Simulation summary

compound & space group & system & theory & splitting between majority- and minority-spin conduction band minima (r²SCAN+U+G0W0, SOC included) [eV] \\
\hline
Li2MgIn2VO6 & C2/m & start: r²SCAN+U & G0W0 from r2SCAN+U with spin-orbit coupling & 0.00 \\